Computed values

the reaction CH3CH2CH2CH2* → CH3CH2CH2CH* + H* on Al/Sc-terminated Al3Sc(111)
functional: r2SCAN+rVV10//rev-vdW-DF2
remark: not checked against measurements
reaction energy with each species adsorbed separately: -0.37 eV

elementary step AlH(CH3)2Br* + * → AlH(CH3)2* + Br* on Al3Ta(110) with Al termination
functional: rev-vdW-DF2
remark: this method puts whole depositions too far uphill
reaction energy with each species adsorbed separately: -0.27 eV

H2 adsorbed on Si(100)-(2×1), with one NH2 and one H on each dimer, and every NH2 on the same side of the row, coverage 0.85 per nm², intact
functional: r2SCAN+rVV10
q_ads (Bader, net): -0.01 e
change in vacuum level on adsorption: 0.01 eV

amorphous In-Zn-O with In:Zn = 1:5, O atom (bonded to 1 In and 3 Zn; 2.86 Å from the defect) at an O vacancy holding one H (charge +1; as H on metal; the missing O was bonded to 4 Zn; nearest metals Zn at 1.8 Å, Zn at 1.8 Å, Zn at 2.4 Å, Zn at 2.9 Å and Zn at 3.1 Å)
functional: LAK on r2SCAN geometries
remark: such values missed their lab check; a learned potential made the glass
C_Q (e²qQ/h) of ¹⁷O: 2.27 MHz

(201)[010] symmetrical tilt grain boundary in TiO2 with the rutile structure
functional: DFT (PBEsol)
remark: not checked against measurements; may depend on the cell's size
separation work: 1.06 J/m^2

H-covered Ge(110), reaction SnH4(g) + H* → SnH3* + H2(g) (exchange with a surface group; the two bonds swap partners) at a surface Ge atom, 1.36 nm² cell
functional: RPBE//r2SCAN+rVV10
remark: not checked against measurements
adsorption energy before reaction, E(adsorbed) − E(separated): 0.09 eV
reaction energy at the most stable site found, from separated reactants to separated products: -0.26 eV

amorphous In-Zn-O with In:Zn = 5:1, In atom (bonded to 6 O; 3.92 Å from the defect) at an O vacancy holding one H (charge -1; as H on metal; the missing O was bonded to 3 In; nearest metals In at 1.9 Å, In at 2.0 Å, In at 2.4 Å, In at 2.7 Å and Zn at 4.0 Å)
functional: HSE06 on r2SCAN geometries
remark: such values missed their lab check, which had only other elements; a learned potential made the glass; the structure isn't a minimum in HSE06; it may ionize in a larger cell; metals trap two of the electrons, and in HSE06 such forms are almost never as stable as charge +1
C_Q (e²qQ/h) of ¹¹⁵In: 147 MHz

gas-phase dissociative electron attachment e⁻ + phenol → OPh + H⁻
functional: B2GP-PLYP-D3(BJ)//ωB97X-D3(BJ)
remark: not checked against measurements; spin-contaminated
thermodynamic energy threshold E_thr at 0 K: 3.26 eV